According to r2SCAN, orthorhombic BaPd₅P₃ (Cmcm) has a phonon-limited resistivity at 300 K of 88 μΩ cm. According to r2SCAN, CaAu3In3 (Pmmn) has a phonon-limited resistivity at 300 K of 22 μΩ cm.